SrFeSbO$_5$ (space group #15) was studied in HSE, where its formation energy equals -2.03 eV per atom.
Within r2SCAN+rVV10, RbMnVO$_4$ (space group #173) is found to have a formation energy of -2.42 eV per atom.
Within r2SCAN+U, Fe3(SO4)4·2H2O (space group P21/c) is found to have a formation energy of -1.51 eV per atom.
LaMo2Si2C (space group P4/mmm) was studied in r²SCAN, where its formation energy equals -0.51 eV per atom.